Computed values

Calculations on TaMoS3Se (P3m1) (+1% biaxial strain in the (0001) plane) with rev-vdW-DF2 yield a density of states N(E) averaged over approximately E_F ± 0.2 eV of 0.449 states/eV per atom.